{"formula": "MnFe₂Co₂", "sg": "P1̄, #2", "xc": "BEEF-vdW", "remark": "doubtful: it includes the strain energy of another functional's geometry", "formation energy from the elements [eV atom⁻¹]": 0.0}
{"formula": "CaMgSb", "sg": "I4/mmm", "xc": "HSE06", "calculated band gap E_g [eV]": 0.0}
{"formula": "ScPt₂Ag", "sg": "I4/mmm, #139", "case": "neutral vacancy on the Pt sublattice, pure-element reservoirs, 32-atom supercell", "xc": "r2SCAN+rVV10", "formation enthalpy [eV]": 2.3}
{"formula": "ScVAu4", "sg": "P4/mmm", "xc": "HSE06", "calculated band gap E_g [eV]": 0.0}
{"formula": "GaAl₂PSb₂", "sg": "Cm, #8", "xc": "HSE06", "remark": "doubtful: the k-points may have missed a band edge, or a crossing of bands", "calculated maximum gap around the Fermi energy [eV]": 1.257, "calculated occupied-unoccupied gap [eV]": 1.257}
{"formula": "K₂CaBr₄", "sg": "C2/m, #12", "case": "(100) surface plane, film 12.2 angstroms in thickness", "xc": "GAM", "conduction band minimum below the vacuum level [eV]": 1.9}
{"formula": "Pt₂AgZn₂", "case": "(100) slab, ~7 Å thick, indexed on the ordered crystal's axes, outermost Pt replaced by Pd", "xc": "r2SCAN", "density of states within about 0.2 eV of the Fermi energy [states/eV per atom]": 0.315}
{"formula": "V2Se3", "sg": "P21/m", "case": "Sb substituting for Se (3-fold site), 1 in 18", "xc": "PET-OMat-S (machine-learned potential)", "energy of substitution [eV]": 1.8}